1. OH/H-terminated AlN(10-10) (one OH on each surface Al, one H on each surface N), band of the O-H stretch of weakly hydrogen-bonded OH bonded to Al (one mode per cell) at the reacting site after the step O-H* + Hf(NMe2)4 → O-Hf(NMe2)3* + HNMe2, 0.9 nm² cell: r2SCAN+rVV10 (remark: noisy force constants; the product may have lower forms) Cartesian force constant of the bonded pair projected onto the bond axis 49.6 eV/Å²